Computed values

DFT-LDA run on CoFe₃ (P4/mmm, #123) finished: DOS within ~0.2 eV of E_F = 0.656 states/eV per atom, average Fermi velocity = 3.048 10⁵ m/s, DOS spin polarization near E_F = -3.07 %, largest atomic spin magnetic moment = 2.537 μ_B
GGA-PBE run on MnFe₆Pt (P4/mmm, #123) finished: DOS within ~0.2 eV of E_F = 0.920 states/eV per atom, DOS spin polarization near E_F = 18.59 %, largest atomic spin magnetic moment = 2.564 μ_B
GGA-PBEsol run on CoZnTe₂ (R3m, #160), -1.5% uniaxial strain along [1-100] finished: DOS within ~0.2 eV of E_F = 0.696 states/eV per atom, average Fermi velocity = 3.524 10⁵ m/s, DOS spin polarization near E_F = -11.98 %, largest atomic spin magnetic moment = 1.237 μ_B, E(ε) − E(0) = 0.937 meV per atom, uniaxial stress (tension positive) = -0.725 GPa
PW91 run on L12 AuCu₃, at 12 GPa finished: DOS within ~0.2 eV of E_F = 0.251 states/eV per atom
revPBE run on CaLaTi2O6 (Fm-3m) finished: DOS within ~0.2 eV of E_F = 0.276 states/eV per atom
GGA-PBE run on MnFeNi₆ (P4/mmm, #123), -1% biaxial strain in the (001) plane finished: DOS within ~0.2 eV of E_F = 0.725 states/eV per atom, DOS spin polarization near E_F = -41.37 %, largest atomic spin magnetic moment = 3.330 μ_B, E(ε) − E(0) = 1.876 meV per atom, mean biaxial stress (tension positive) = -2.567 GPa
GGA-PBEsol run on ZrCuPb2 (P4/nmm) finished: DOS within ~0.2 eV of E_F = 0.524 states/eV per atom
GGA-PBE run on ordered CuTe₀.₅Se₀.₅ (P6̄m2, #187), -1% biaxial strain in the (0001) plane finished: DOS within ~0.2 eV of E_F = 0.572 states/eV per atom, E(ε) − E(0) = 1.157 meV per atom, mean biaxial stress (tension positive) = -0.913 GPa